Crystal, System, Theory, Remark, Result
decomposition of chemisorbed or physisorbed CH3CH(CH2)CH3 to surface-bound CH3C(CH2)CH3 and H on Al/Co-terminated CoAl(110), -, r2SCAN+rVV10//rev-vdW-DF2, the same calculation in rev-vdW-DF2 missed its lab check; the slab's lower magnetic state isn't used, activation barrier relative to the adsorbed reactant 0.14 eV
rutile-phase TiO2 with 5 substitutional Sn on the Ti sublattice per 8-formula-unit supercell, "Imm2, one SQS realization at zero stress, a ≤ b in the ideal rutile setting", PBEsol, not checked against measurements; undoped rutile TiO2 comes out much too soft; includes local shifts around the defects, "mean Ti polar displacement ⟨ua⟩ 0.079 Å; b component of the average Ti polar displacement 0.079 Å; average Ti polar off-centering along c 0.000 Å; ionic polarisation (point-charge model, formal valences) 7.7 μC cm⁻²"
"splitting of adsorbed SiH2N(C(CH3)(NCH3))(CH3) into surface-bound SiH2 and N,N'-dimethylacetamidinate fragments on the CoSi2(111) face terminated by silicon", "Me-amd: N,N'-dimethylacetamidinate", rev-vdW-DF2, -, "N-Si bond length in the transition state (breaking bond) 2.33 Å; abs(ν_imag) at the TS, rigid slab 138 cm^-1; transition-state net Bader charge of the adsorbate -0.36 e; ZPE difference between transition state and initial state -0.02 eV"
H-Si(110) surface with each top Si atom singly terminated, "etch step (*Si)(*SiH)2SiH + HCl(g) → (*Si)(*SiH)2SiCl + H2(g) (HCl replacing H), supercell cross-section 1.25 nm²", HSE06-D3(BJ)//r2SCAN+rVV10 with a CCSD(T) cluster correction, r2SCAN+rVV10 missed its lab check on barriers; includes a rearrangement after desorption, "overall energy barrier (largest increase from any state to a subsequent one, including desorption) 1.66 eV"
surface reaction CCHCCHCO_ads → CHCCHC_ads + CO_ads over Ru(0001), -, rev-vdW-DF2, -, "TS bond distance of the cleaving C–C bond 1.57 Å; abs(ν_imag) at the TS, rigid slab 150 cm^-1; transition-state net Bader charge of the adsorbate -1.03 e; ZPE difference between transition state and initial state -0.04 eV"
borosilicate glass with an atomic ratio B:Si = 4:15 (modeled as Si30B8O72), "one H2 molecule, single-cell bottleneck in a ring containing 7 silicon, 3 boron and 10 oxygen atoms, center-to-nearest-atom distance 2.49 Å in the pristine glass, closest approach 2.40 Å between H and O", r2SCAN+rVV10, "not checked against measurements; the glass is a bond-switching model; one of the path's saddles is unconfirmed, so the barrier may be too low", "overall permeation barrier along the optimal minimum-energy path (MEP) through the glass, referenced to the isolated gas species 0.09 eV; diffusion energy barrier ΔE_diff (top of the easiest pathway through the glass, with the lowest-energy site as zero) 0.21 eV; ZPE correction to the activation energy of permeation 0.09 eV"
Hf(NEtMe)4 adsorbed on amorphous Al2O3 with 7.2 OH per nm², "adsorbed as the whole molecule, 0.45 per square nanometre", RPBE-D3//r2SCAN+rVV10, "not checked against measurements; one small patch, and a learned potential made the glass; the surface is metastable, as it has a lower form; at best metastable, as a reacted form is lower in r2SCAN+rVV10", "electronic adsorption energy ΔE_ads, exothermic negative -1.80 eV"
amorphous In-Ga-Zn oxide (In:Ga:Zn = 4:1:1), "O atom (bonded to 3 In and 1 Ga; 2.48 Å from the defect) at an O vacancy (charge 0; the missing O was bonded to 2 In and 2 Ga; nearest metals Ga at 1.5 Å, Ga at 1.7 Å, In at 2.3 Å, In at 2.4 Å and Ga at 3.4 Å)", r²SCAN, not checked against measurements; a learned potential made the glass; the structure isn't a minimum in HSE06; with the core hole its sign may differ, initial-state O 1s core-level binding energy shift relative to the O average in the defect-free film 0.13 eV; change in the atom's initial-state O 1s binding energy on introducing the defect 0.27 eV
"freestanding HfO2 membrane with (010) faces and 6 cation layers, derived from the polar oIII polymorph (Pca2_1)", "c as the polar axis, uptake of 1 NH3 per surface in a 26 Å² cell", r2SCAN+rVV10, the same calculation in HSE06 missed its lab check; sensitive to the arrangement of H; the k-mesh can miss a band edge, ionisation energy from the bulk band edge (mean of both faces) 5.79 eV
O-terminated TiN(111) with 1 ML O on the sites of the next N layer and H on 1/3 of the O atoms, "reaction O-H* + Ru(tmm)(CO)3 → O-Ru(CO)3(tmm·H)* (Ru(tmm)(CO)3 = tricarbonyl(trimethylenemethane)ruthenium), simulation cell cross-section 0.93 nm²", optB88-vdW//r2SCAN+rVV10, r2SCAN+rVV10 missed its lab check on barriers; a structure isn't fully relaxed; the saddle may be that of another motion, activation barrier relative to the adsorbed state 1.44 eV; ETS relative to the separated reactants 0.63 eV
reaction MoOCl4(g) + 5/2 Si2H6(g) → MoSi2(s) + 2 SiCl2(g) + SiO(g) + 15/2 H2(g), -, RPBE//rev-vdW-DF2, "this method missed its lab check, putting depositions too far uphill", ΔE_elec of reaction 0.18 eV; Gibbs free energy of reaction at 200 °C and 1 bar partial pressure of each gas -4.11 eV; Gibbs free energy of reaction at 300 °C and 1 bar partial pressure of each gas -4.92 eV; Gibbs free energy of reaction at 400 °C and 1 bar partial pressure of each gas -5.73 eV
InGaZnO4 quenched into the amorphous state at 270 K ps⁻¹, "Ga atom (neighbours O at 1.85, 1.86, 1.86 and 1.89 Å; nearest metal In at 2.98 Å; 3.29 Å from the defect) at an O vacancy (charge +2; the missing O was bonded to 3 In and 1 Zn; nearest metals In at 1.8 Å, Zn at 2.2 Å, In at 2.4 Å, In at 2.6 Å and Zn at 3.3 Å)", r²SCAN, such values missed their lab check; a learned potential made the glass; includes a lasting rearrangement of the glass, gallium-71 quadrupolar coupling C_Q 23.4 MHz; ηQ 0.68